DFT results

At the PBEsol level, Mn4Pr2Si3Ge (space group Amm2) (remark: doubtful: the reference from which the result counts may be unsound) shows an E_mix (ref. PrMn2Si2 and PrMn2Ge2, both I4/mmm) of -4.655 meV/atom.